First-principles data

| compound | space group | system | theory | remark | magnetization M [μB/atom] |
|---|---|---|---|---|---|
| FePtCu | Imm2 | - | HSE06 | - | 1.2 |
| Co2Pt3 | I4/mmm | - | r²SCAN+SOC | - | 1.0 |
| Zr3VN4 | Pm-3m | - | HSE06 | not the ground state | 0.4 |
| PrAgSb2 | P4/nmm | (100) facet, 4.3 Å thick layer | optB86b-vdW+U+SOC | - | 0.5 |